DFT results

aqueous [Co(CN)(H2O)5]⁺, octahedral, quartet, ligand bound by 1 C; ligand, in any protonation state: cyanide / B3LYP-D4/C-PCM with no outer waters / bond length from Co to the ligand's C 2.073 Å / shortest bond length from Co to water 2.142 Å / longest bond length from Co to water 2.168 Å